Simulation summary

Calculations on a Si dangling bond (backed by two Si and one Ge, a centre of the Pb family) with added Br near the interface of SiO2 on pseudomorphic Si0.75Ge0.25(001) with the in-plane lattice constant of Si (0.9 Å into the Si0.75Ge0.25 from interface 1) with HSE06 (remark: one site in one model; the site was built around H, so may be tight; a lower structure may be missing; not checked against measurements) yield a passivation energy referenced to molecular Br2 (negative = exothermic, EF at mid-gap of Si0.75Ge0.25) of -1.99 eV and an energy of passivation by HBr with release of 1/2 H2 (exothermic if negative), Fermi level at mid-gap of Si0.75Ge0.25 of -1.44 eV.